Simulation summary

Within rev-vdW-DF2, a bilayer of MoSiGeN4 (N-Si-N-Mo-N-Ge-N from the bottom) on MoSiGeN4 (N-Ge-N-Mo-N-Si-N from the bottom) midway between AbBcBbA BcCaCcB and AbBcBbA CaAbAaC stacking (stacking order: bottom → top, anions: uppercase) (remark: not checked against measurements) is found to have an energy relative to AbBcBbA BcCaCcB stacking of 13.14 meV per unit cell and an interlayer gap Δz between the interfacial atomic planes of 3.080 angstrom.
Within r²SCAN+rVV10, a parallel bilayer of MoSi2N4 with its upper layer shifted 1/6 of the cell's long diagonal from AbBcBbA AbBcBbA stacking (at +4% biaxial strain, sites lettered from the bottom, anions in capitals, AbBcBbA BcCaCcB is at 1/3) (remark: not checked against measurements) is found to have an energy relative to AbBcBbA BcCaCcB stacking of 49.39 meV per unit cell, an interlayer gap Δz between the interfacial atomic planes of 3.282 angstrom and a potential step (top vacuum minus bottom vacuum) of 37.2 mV.
a bilayer of MoSiGeN4 (N-Ge-N-Mo-N-Si-N from the bottom) on MoSi2N4 in AbBcBbA CaAbAaC stacking (site letters run upward, cations lowercase and anions uppercase, layers constrained to equal in-plane lattice constants) was studied in rev-vdW-DF2 (remark: not checked against measurements), where its energy relative to AbBcBbA BcCaCcB stacking equals 4.66 meV per unit cell, its interlayer gap Δz between the interfacial atomic planes equals 2.961 angstrom, its potential step (top vacuum minus bottom vacuum) equals 484.7 mV, its rigid-layer shear (C) mode frequency equals 15.9 1/cm and its rigid-layer breathing mode frequency equals 30.6 1/cm.
a bilayer of MoSiGeN4 (N-Ge-N-Mo-N-Si-N from the bottom) on WSi2N4 in AbBcBbA CaAbAaC stacking (site letters run upward, cations lowercase and anions uppercase, layers constrained to equal in-plane lattice constants) was studied in HSE06-D3(BJ) on r²SCAN+rVV10 geometries (remark: not checked against measurements; sensitive to the layer spacing, which this method didn't relax), where its energy relative to AbBcBbA BcCaCcB stacking equals 7.86 meV per unit cell.